DFT results

Compound  Space group  System  Functional  Remark  Result
wurtzite GaN  P63mc  Al on Ga's site next to B on Ga's site, charge +1, spin 1/2, about Cs symmetry, nucleus: N with 4 Ga at 1.95 Å, 2.98 Å from the atom with the most spin, mean of 2 alike  r2SCAN on HSE06 geometries  in a test radical the isotropic part was over 25% off the all-electron value  isotropic ¹⁴N hyperfine coupling a 4.68 MHz; axial ¹⁴N hyperfine coupling b (A∥ = a + 2b) 2.75 MHz
wurtzite AlN  P63mc, #186  complex of a N self-interstitial and a Sc-for-Al substitution, charge 0, spin 1/2, about Cs symmetry, nucleus: N with 4 Al at 1.87 to 1.91 Å, 3.01 Å from the atom with the most spin, mean of 2 alike  HSE06  -  isotropic ¹⁴N hyperfine coupling a 2.97 MHz; axial ¹⁴N hyperfine coupling b (A∥ = a + 2b) 0.72 MHz; quadrupole coupling eQVzz/h of ¹⁴N 0.26 MHz; field-gradient asymmetry η 0.64; net spin on the atom (in its Voronoi cell) 0.012 electrons; net s spin on the atom (in its PAW sphere) 0.001 electrons
c-BN  -  complex of the N vacancy and an O-for-N substitution, charge +1, spin 1/2, about Cs symmetry, nucleus: N with 4 B at 1.54 to 1.56 Å, 2.54 Å from the atom with the most spin, mean of 2 alike  HSE06  this charge is never the stable one  isotropic ¹⁴N hyperfine coupling a 12.7 MHz; axial ¹⁴N hyperfine coupling b (A∥ = a + 2b) 1.98 MHz; net spin on the atom (in its Voronoi cell) 0.033 electrons; net s spin on the atom (in its PAW sphere) 0.004 electrons; net p spin on the atom (in its PAW sphere) 0.020 electrons
Si2N2O  Cmc21  Ni on Si's site, charge +1, spin 5/2, about C1 symmetry, nucleus: N with 2 Si at 1.75 Å and 1 Ni at 1.85 Å, 1.85 Å from the atom with the most spin  HSE06  -  isotropic ¹⁴N hyperfine coupling a 10.6 MHz; axial ¹⁴N hyperfine coupling b (A∥ = a + 2b) 5.47 MHz; quadrupole coupling eQVzz/h of ¹⁴N 3.16 MHz; field-gradient asymmetry η 0.19; net spin on the atom (in its Voronoi cell) 0.752 electrons; net s spin on the atom (in its PAW sphere) 0.027 electrons